Computed values

Calculations on Cu2InGaTe4 in #121 (under biaxial strain of +0.5% in the (001) plane) with PBEsol yield a lowest optical phonon frequency at Γ (imaginary shown as negative) of 48.34 cm^-1.

Calculations on magnesium hafnate (MgHfO3) in #161 with evGW0@PBEsol yield a calculated E_gap of 7.23 eV.

Calculations on Al3P2As in #119 (under biaxial strain of +0.5% in the (110) plane) with LDA yield an energy relative to the unstrained structure of 0.392 meV/atom and a direction-averaged in-plane stress σ_ip (positive for tension) of 0.609 GPa.

With BEEF-vdW, we obtain for ZrHfAlC in #164 a V/N of 17.0 A^3/atom.